Simulation summary

Task: estimate the LAK on r²SCAN geometries result for an O atom (neighbours Zn at 1.96 Å (which has 5 O), In at 2.06 Å (4 O), In at 2.10 Å (6 O); 3.04 Å from the defect) at an O vacancy holding one H (charge 0; as H on metal; the missing O was bonded to 2 In and 1 Ga; nearest metals Zn at 1.7 Å, Ga at 1.9 Å, In at 2.4 Å, In at 2.5 Å and In at 3.8 Å) in a-In–Ga–Zn–O with cation ratio In:Ga:Zn = 1:2:1 (remark: not checked against measurements; a learned potential made the glass; it may ionize in a larger cell; this form is never the stable one in HSE06).
Answer: ¹⁷O Fermi contact term -14.3 MHz, smallest-magnitude principal component of the oxygen-17 hyperfine interaction -9.1 MHz, ¹⁷O hyperfine tensor eigenvalue of second-largest magnitude -9.2 MHz and largest-magnitude principal component of the oxygen-17 hyperfine interaction -24.7 MHz

Q: What does LAK on r²SCAN geometries give for an O atom (neighbours Ga at 1.87 Å (which has 4 O), Zn at 1.99 Å (5 O), In at 2.13 Å (4 O); 5.29 Å from the defect) at an O vacancy (charge +1; the missing O was bonded to 2 Ga and 1 Zn; nearest metals Zn at 2.0 Å, Ga at 2.3 Å, Ga at 2.4 Å, Ga at 3.0 Å and In at 3.4 Å) in a-In–Ga–Zn–O with cation ratio In:Ga:Zn = 1:3:2 (remark: not checked against measurements; a learned potential made the glass; this form is never the stable one in HSE06)?
A: The ¹⁷O Fermi contact term is -101 MHz, the smallest-magnitude principal component of the oxygen-17 hyperfine interaction is -84.0 MHz, the ¹⁷O hyperfine tensor eigenvalue of second-largest magnitude is -84.0 MHz and the largest-magnitude principal component of the oxygen-17 hyperfine interaction is -135 MHz.

Task: estimate the LAK on r²SCAN geometries result for an O atom (neighbours Ga at 1.83 Å (which has 4 O), Ga at 1.86 Å (3 O), Zn at 1.86 Å (4 O); 3.09 Å from the defect) at an O vacancy (charge +1; the missing O was bonded to 2 Ga and 1 Zn; nearest metals Zn at 1.8 Å, Ga at 1.8 Å, Ga at 2.3 Å, Zn at 3.5 Å and In at 3.6 Å) in a-In–Ga–Zn–O with cation ratio In:Ga:Zn = 1:4:1 (remark: not checked against measurements; a learned potential made the glass; this form is never the stable one in HSE06).
Answer: ¹⁷O Fermi contact term -62.4 MHz, smallest-magnitude principal component of the oxygen-17 hyperfine interaction -52.4 MHz, ¹⁷O hyperfine tensor eigenvalue of second-largest magnitude -52.7 MHz and largest-magnitude principal component of the oxygen-17 hyperfine interaction -82.1 MHz

Q: What does HSE06 on r²SCAN geometries give for an O atom (neighbours Ga at 1.84 Å (which has 4 O), Zn at 1.96 Å (4 O), Zn at 2.01 Å (4 O); H at 2.17 Å; 2.17 Å from the defect) at interstitial H (charge 0; as H on metal; nearest metals Zn at 1.8 Å, Zn at 2.3 Å, Zn at 2.4 Å, Ga at 2.7 Å and Ga at 2.8 Å) in a-GaZnO (Ga:Zn = 1:2) (remark: a learned potential made the glass; the structure isn't a minimum in HSE06; this form is never the stable one in HSE06)?
A: The ¹⁷O Fermi contact term is -57.0 MHz, the smallest-magnitude principal component of the oxygen-17 hyperfine interaction is -24.0 MHz, the ¹⁷O hyperfine tensor eigenvalue of second-largest magnitude is -24.0 MHz and the largest-magnitude principal component of the oxygen-17 hyperfine interaction is -124 MHz.

Task: estimate the DFT (r2SCAN) result for an O atom (neighbours Zn at 1.88 Å (which has 4 O), In at 2.18 Å (6 O), In at 2.18 Å (6 O), In at 2.27 Å (6 O); 2.42 Å from the defect) with the most spin in its sphere at interstitial H (charge 0; as H on metal; nearest metals Zn at 1.7 Å, In at 1.8 Å, Zn at 2.7 Å, Ga at 3.3 Å and In at 3.4 Å) in amorphous In-Ga-Zn oxide (In:Ga:Zn = 1:1:2) (remark: a learned potential made the glass; the structure isn't a minimum in HSE06; this form is never the stable one in HSE06).
Answer: ¹⁷O Fermi contact term -26.0 MHz, smallest-magnitude principal component of the oxygen-17 hyperfine interaction 9.0 MHz, ¹⁷O hyperfine tensor eigenvalue of second-largest magnitude 10.0 MHz and largest-magnitude principal component of the oxygen-17 hyperfine interaction -96.0 MHz

Q: What does LAK on r²SCAN geometries give for an O atom (neighbours Zn at 1.94 Å (which has 4 O), Zn at 1.97 Å (4 O), In at 2.04 Å (4 O); 2.31 Å from the defect) at interstitial H (charge 0; as H on metal; nearest metals Zn at 1.7 Å, In at 2.3 Å, Zn at 2.5 Å, Ga at 2.6 Å and Ga at 3.2 Å) in a-In–Ga–Zn–O with cation ratio In:Ga:Zn = 1:3:6 (remark: a learned potential made the glass; the structure isn't a minimum in HSE06; this form is never the stable one in HSE06)?
A: The ¹⁷O Fermi contact term is -58.0 MHz, the smallest-magnitude principal component of the oxygen-17 hyperfine interaction is -17.0 MHz, the ¹⁷O hyperfine tensor eigenvalue of second-largest magnitude is -18.0 MHz and the largest-magnitude principal component of the oxygen-17 hyperfine interaction is -140 MHz.

Q: What does LAK on r²SCAN geometries give for an O atom (neighbours Zn at 2.05 Å (which has 4 O), Zn at 2.07 Å (3 O), In at 2.11 Å (5 O), In at 2.18 Å (6 O); 2.71 Å from the defect) at an O vacancy holding two H (charge +1; as two H on metals; the missing O was bonded to 2 Ga and 2 Zn; nearest metals Ga at 1.8 Å, Zn at 2.1 Å, Ga at 2.7 Å, Zn at 3.0 Å and Zn at 3.6 Å) in low-density amorphous InGaZnO4 (5.24 g/cm³) (remark: a learned potential made the glass; the structure isn't a minimum in HSE06; this form is never the stable one in HSE06)?
A: The ¹⁷O Fermi contact term is -17.8 MHz, the smallest-magnitude principal component of the oxygen-17 hyperfine interaction is -6.5 MHz, the ¹⁷O hyperfine tensor eigenvalue of second-largest magnitude is -6.7 MHz and the largest-magnitude principal component of the oxygen-17 hyperfine interaction is -40.1 MHz.

Task: estimate the HSE06 on r²SCAN geometries result for an O atom (neighbours Zn at 1.89 Å (which has 4 O), Zn at 2.03 Å (4 O), Zn at 2.10 Å (5 O), Zn at 2.10 Å (4 O); 2.77 Å from the defect) at interstitial H (charge 0; as H on metal; nearest metals Zn at 1.7 Å, Zn at 1.7 Å, Zn at 2.5 Å, Zn at 2.9 Å and Zn at 3.0 Å) in a-InZnO (In:Zn = 1:5) (remark: a learned potential made the glass; the structure isn't a minimum in HSE06; this form is never the stable one in HSE06).
Answer: ¹⁷O Fermi contact term -21.6 MHz, smallest-magnitude principal component of the oxygen-17 hyperfine interaction 6.7 MHz, ¹⁷O hyperfine tensor eigenvalue of second-largest magnitude 7.1 MHz and largest-magnitude principal component of the oxygen-17 hyperfine interaction -78.7 MHz

Task: estimate the HSE06 on r²SCAN geometries result for an O atom (neighbours In at 2.12 Å (which has 5 O), In at 2.19 Å (5 O), In at 2.27 Å (5 O), In at 2.45 Å (6 O); 3.26 Å from the defect) at an O vacancy (charge +1; the missing O was bonded to 4 In; nearest metals In at 2.1 Å, In at 2.2 Å, In at 2.3 Å, In at 2.7 Å and Ga at 3.6 Å) in amorphous In-Ga oxide (In:Ga = 2:1) (remark: not checked against measurements; a learned potential made the glass; this form is never the stable one in HSE06).
Answer: ¹⁷O Fermi contact term -58.5 MHz, smallest-magnitude principal component of the oxygen-17 hyperfine interaction -43.9 MHz, ¹⁷O hyperfine tensor eigenvalue of second-largest magnitude -44.4 MHz and largest-magnitude principal component of the oxygen-17 hyperfine interaction -87.2 MHz

Task: estimate the LAK on r²SCAN geometries result for an O atom (neighbours Ga at 1.87 Å (which has 5 O), Ga at 1.95 Å (5 O), In at 2.11 Å (3 O); 3.83 Å from the defect) at an O vacancy holding one H (charge 0; as H on metal; the missing O was bonded to 1 In and 3 Ga; nearest metals Ga at 2.1 Å, In at 2.1 Å, Ga at 2.3 Å, Ga at 2.4 Å and Ga at 3.3 Å) in a-InGaO (In:Ga = 1:2) (remark: not checked against measurements; a learned potential made the glass; this form is never the stable one in HSE06).
Answer: ¹⁷O Fermi contact term -42.5 MHz, smallest-magnitude principal component of the oxygen-17 hyperfine interaction -32.7 MHz, ¹⁷O hyperfine tensor eigenvalue of second-largest magnitude -32.9 MHz and largest-magnitude principal component of the oxygen-17 hyperfine interaction -61.8 MHz

Task: estimate the DFT (r2SCAN) result for an O atom (neighbours Ga at 1.88 Å (which has 4 O), Ga at 1.89 Å (4 O), Ga at 1.90 Å (3 O); 3.1 Å from the defect) at an O vacancy (charge +1; the missing O was bonded to 2 In, 1 Ga and 1 Zn; nearest metals Ga at 1.8 Å, In at 2.2 Å, In at 2.6 Å, Zn at 2.7 Å and Ga at 3.7 Å) in amorphous In-Ga-Zn oxide (In:Ga:Zn = 3:1:2) (remark: not checked against measurements; a learned potential made the glass; it may ionize in a larger cell; this form is never the stable one in HSE06).
Answer: ¹⁷O Fermi contact term -65.6 MHz, smallest-magnitude principal component of the oxygen-17 hyperfine interaction -56.0 MHz, ¹⁷O hyperfine tensor eigenvalue of second-largest magnitude -56.3 MHz and largest-magnitude principal component of the oxygen-17 hyperfine interaction -84.4 MHz

Task: estimate the DFT (r2SCAN) result for an O atom (neighbours Ga at 1.90 Å (which has 4 O), Zn at 1.99 Å (4 O), Zn at 2.00 Å (4 O), Zn at 2.04 Å (3 O); 3.24 Å from the defect) at an O vacancy holding one H (charge 0; as H on metal; the missing O was bonded to 1 Ga and 2 Zn; nearest metals Ga at 1.6 Å, Zn at 1.7 Å, Zn at 2.3 Å, Ga at 3.2 Å and Ga at 3.4 Å) in a-GaZnO (Ga:Zn = 1:1) (remark: not checked against measurements; a learned potential made the glass; this form is never the stable one in HSE06).
Answer: ¹⁷O Fermi contact term -28.7 MHz, smallest-magnitude principal component of the oxygen-17 hyperfine interaction -20.5 MHz, ¹⁷O hyperfine tensor eigenvalue of second-largest magnitude -20.5 MHz and largest-magnitude principal component of the oxygen-17 hyperfine interaction -45.2 MHz

Q: What does HSE06 on r²SCAN geometries give for an O atom (neighbours In at 2.04 Å (which has 4 O), In at 2.11 Å (6 O), In at 2.15 Å (5 O); 3.33 Å from the defect) at an O vacancy (charge +1; the missing O was bonded to 4 In; nearest metals In at 2.0 Å, In at 2.3 Å, In at 2.6 Å, In at 3.4 Å and In at 3.9 Å) in amorphous In-Ga oxide (In:Ga = 3:1) (remark: not checked against measurements; a learned potential made the glass; it may ionize in a larger cell; this form is never the stable one in HSE06)?
A: The ¹⁷O Fermi contact term is -37.2 MHz, the smallest-magnitude principal component of the oxygen-17 hyperfine interaction is -27.1 MHz, the ¹⁷O hyperfine tensor eigenvalue of second-largest magnitude is -27.7 MHz and the largest-magnitude principal component of the oxygen-17 hyperfine interaction is -56.8 MHz.

Q: What does DFT (r2SCAN) give for an O atom (neighbours Ga at 1.81 Å (which has 4 O), Zn at 1.91 Å (3 O), Zn at 1.95 Å (4 O); 5.72 Å from the defect) at an O vacancy holding one H (charge 0; as H on metal; the missing O was bonded to 4 Zn; nearest metals Zn at 1.8 Å, Zn at 1.8 Å, Zn at 2.2 Å, Zn at 2.7 Å and Zn at 3.3 Å) in a-GaZnO (Ga:Zn = 1:5) (remark: not checked against measurements; a learned potential made the glass; it may ionize in a larger cell; this form is never the stable one in HSE06)?
A: The ¹⁷O Fermi contact term is -16.7 MHz, the smallest-magnitude principal component of the oxygen-17 hyperfine interaction is -9.0 MHz, the ¹⁷O hyperfine tensor eigenvalue of second-largest magnitude is -9.1 MHz and the largest-magnitude principal component of the oxygen-17 hyperfine interaction is -32.0 MHz.

Q: What does LAK on r²SCAN geometries give for an O atom (neighbours Zn at 1.96 Å (which has 4 O), Zn at 1.98 Å (4 O), Zn at 2.15 Å (4 O), In at 2.22 Å (6 O); H at 2.28 Å; 2.28 Å from the defect) at interstitial H (charge 0; as H on metal; nearest metals Zn at 1.7 Å, In at 2.0 Å, Zn at 2.8 Å, Zn at 2.9 Å and Zn at 3.0 Å) in amorphous In-Ga-Zn oxide (In:Ga:Zn = 2:1:3) (remark: a learned potential made the glass; the structure isn't a minimum in HSE06; this form is never the stable one in HSE06)?
A: The ¹⁷O Fermi contact term is -39.0 MHz, the smallest-magnitude principal component of the oxygen-17 hyperfine interaction is -13.7 MHz, the ¹⁷O hyperfine tensor eigenvalue of second-largest magnitude is -14.0 MHz and the largest-magnitude principal component of the oxygen-17 hyperfine interaction is -89.5 MHz.

Task: estimate the LAK on r²SCAN geometries result for an O atom (neighbours Zn at 1.93 Å (which has 3 O), Zn at 2.02 Å (4 O), Zn at 2.05 Å (4 O), In at 2.09 Å (5 O); 2.41 Å from the defect) at interstitial H (charge 0; as H on metal; nearest metals Zn at 1.7 Å, Zn at 1.8 Å, Zn at 2.5 Å, Zn at 2.8 Å and Zn at 2.8 Å) in amorphous In-Zn oxide (In:Zn = 1:3) (remark: a learned potential made the glass; the structure isn't a minimum in HSE06; this form is never the stable one in HSE06).
Answer: ¹⁷O Fermi contact term -19.4 MHz, smallest-magnitude principal component of the oxygen-17 hyperfine interaction -7.0 MHz, ¹⁷O hyperfine tensor eigenvalue of second-largest magnitude -7.2 MHz and largest-magnitude principal component of the oxygen-17 hyperfine interaction -43.9 MHz

Task: estimate the HSE06 on r²SCAN geometries result for an O atom (neighbours Zn at 1.93 Å (which has 3 O), Zn at 1.96 Å (4 O), Zn at 1.98 Å (4 O), In at 2.35 Å (6 O); 2.64 Å from the defect) at interstitial H (charge 0; as H on metal; nearest metals Zn at 1.8 Å, Zn at 1.8 Å, In at 3.0 Å, In at 3.1 Å and Zn at 3.2 Å) in a-InZnO (In:Zn = 1:2) (remark: a learned potential made the glass; the structure isn't a minimum in HSE06; this form is never the stable one in HSE06).
Answer: ¹⁷O Fermi contact term -15.2 MHz, smallest-magnitude principal component of the oxygen-17 hyperfine interaction -0.2 MHz, ¹⁷O hyperfine tensor eigenvalue of second-largest magnitude -0.5 MHz and largest-magnitude principal component of the oxygen-17 hyperfine interaction -44.9 MHz

Q: What does DFT (r2SCAN) give for an O atom (neighbours Ga at 1.87 Å (which has 4 O), In at 2.12 Å (5 O), In at 2.13 Å (4 O); 2.33 Å from the defect) at an O vacancy (charge +1; the missing O was bonded to 2 In and 1 Ga; nearest metals Ga at 1.7 Å, In at 1.9 Å, In at 2.7 Å, Ga at 3.1 Å and Ga at 3.2 Å) in a-InGaO (In:Ga = 1:1) (remark: not checked against measurements; a learned potential made the glass; this form is never the stable one in HSE06)?
A: The ¹⁷O Fermi contact term is -47.0 MHz, the smallest-magnitude principal component of the oxygen-17 hyperfine interaction is -34.7 MHz, the ¹⁷O hyperfine tensor eigenvalue of second-largest magnitude is -35.0 MHz and the largest-magnitude principal component of the oxygen-17 hyperfine interaction is -71.2 MHz.

Q: What does DFT (r2SCAN) give for an O atom (neighbours Zn at 2.02 Å (which has 5 O), In at 2.13 Å (5 O), In at 2.17 Å (6 O), In at 2.18 Å (6 O); 2.68 Å from the defect) at interstitial H (charge 0; as H on metal; nearest metals In at 2.0 Å, In at 2.1 Å, Zn at 3.1 Å, In at 3.2 Å and In at 3.5 Å) in amorphous In-Zn oxide (In:Zn = 5:1) (remark: a learned potential made the glass; the structure isn't a minimum in HSE06; this form is never the stable one in HSE06)?
A: The ¹⁷O Fermi contact term is -10.5 MHz, the smallest-magnitude principal component of the oxygen-17 hyperfine interaction is -0.2 MHz, the ¹⁷O hyperfine tensor eigenvalue of second-largest magnitude is -0.3 MHz and the largest-magnitude principal component of the oxygen-17 hyperfine interaction is -30.9 MHz.

Q: What does HSE06 on r²SCAN geometries give for an O atom (neighbours Ga at 1.83 Å (which has 4 O), In at 2.09 Å (4 O), In at 2.12 Å (5 O); 2.57 Å from the defect) at an O vacancy holding one H (charge 0; as H on metal; the missing O was bonded to 3 In; nearest metals In at 2.0 Å, In at 2.3 Å, In at 2.5 Å, In at 3.0 Å and In at 3.5 Å) in a-In–Ga–Zn–O with cation ratio In:Ga:Zn = 3:2:1 (remark: not checked against measurements; a learned potential made the glass; it may ionize in a larger cell; this form is never the stable one in HSE06)?
A: The ¹⁷O Fermi contact term is -43.8 MHz, the smallest-magnitude principal component of the oxygen-17 hyperfine interaction is -36.9 MHz, the ¹⁷O hyperfine tensor eigenvalue of second-largest magnitude is -37.2 MHz and the largest-magnitude principal component of the oxygen-17 hyperfine interaction is -57.3 MHz.

Q: What does DFT (r2SCAN) give for an O atom (neighbours In at 2.07 Å (which has 5 O), In at 2.08 Å (5 O), In at 2.14 Å (6 O); 2.42 Å from the defect) at an O vacancy (charge +1; the missing O was bonded to 3 In and 1 Zn; nearest metals In at 2.0 Å, In at 2.3 Å, Zn at 2.4 Å, In at 2.4 Å and Zn at 3.2 Å) in a-In–Ga–Zn–O with cation ratio In:Ga:Zn = 4:1:1 (remark: not checked against measurements; a learned potential made the glass; it may ionize in a larger cell; this form is never the stable one in HSE06)?
A: The ¹⁷O Fermi contact term is -49.9 MHz, the smallest-magnitude principal component of the oxygen-17 hyperfine interaction is -42.5 MHz, the ¹⁷O hyperfine tensor eigenvalue of second-largest magnitude is -42.9 MHz and the largest-magnitude principal component of the oxygen-17 hyperfine interaction is -64.3 MHz.

Task: estimate the HSE06 on r²SCAN geometries result for an O atom (neighbours Zn at 2.00 Å (which has 4 O), Zn at 2.00 Å (4 O), Zn at 2.06 Å (4 O), In at 2.25 Å (5 O); 2.62 Å from the defect) at interstitial H (charge 0; as H on metal; nearest metals Zn at 1.8 Å, Zn at 1.9 Å, Zn at 2.9 Å, Zn at 2.9 Å and Ga at 3.2 Å) in a-In–Ga–Zn–O with cation ratio In:Ga:Zn = 1:1:4 (remark: a learned potential made the glass; this form is never the stable one in HSE06).
Answer: ¹⁷O Fermi contact term -22.2 MHz, smallest-magnitude principal component of the oxygen-17 hyperfine interaction -13.6 MHz, ¹⁷O hyperfine tensor eigenvalue of second-largest magnitude -13.9 MHz and largest-magnitude principal component of the oxygen-17 hyperfine interaction -39.2 MHz

Q: What does DFT (r2SCAN) give for an O atom (neighbours Ga at 1.81 Å (which has 3 O), Ga at 1.86 Å (4 O), In at 2.23 Å (6 O); 3.09 Å from the defect) at an O vacancy (charge +1; the missing O was bonded to 2 In and 2 Ga; nearest metals Ga at 1.9 Å, In at 2.0 Å, In at 2.6 Å, Ga at 2.7 Å and Zn at 3.0 Å) in a-In–Ga–Zn–O with cation ratio In:Ga:Zn = 2:3:1 (remark: not checked against measurements; a learned potential made the glass; this form is never the stable one in HSE06)?
A: The ¹⁷O Fermi contact term is -54.3 MHz, the smallest-magnitude principal component of the oxygen-17 hyperfine interaction is -37.1 MHz, the ¹⁷O hyperfine tensor eigenvalue of second-largest magnitude is -37.6 MHz and the largest-magnitude principal component of the oxygen-17 hyperfine interaction is -88.2 MHz.

Q: What does HSE06 on r²SCAN geometries give for an O atom (neighbours Ga at 1.89 Å (which has 4 O), In at 2.04 Å (5 O), In at 2.06 Å (3 O); 2.52 Å from the defect) at an O vacancy holding one H (charge 0; as H on metal; the missing O was bonded to 4 In; nearest metals In at 2.1 Å, In at 2.1 Å, In at 2.6 Å, In at 2.6 Å and In at 2.9 Å) in a-In–Ga–Zn–O with cation ratio In:Ga:Zn = 3:1:1 (remark: not checked against measurements; a learned potential made the glass; it may ionize in a larger cell; this form is never the stable one in HSE06)?
A: The ¹⁷O Fermi contact term is -40.2 MHz, the smallest-magnitude principal component of the oxygen-17 hyperfine interaction is -27.4 MHz, the ¹⁷O hyperfine tensor eigenvalue of second-largest magnitude is -27.7 MHz and the largest-magnitude principal component of the oxygen-17 hyperfine interaction is -65.5 MHz.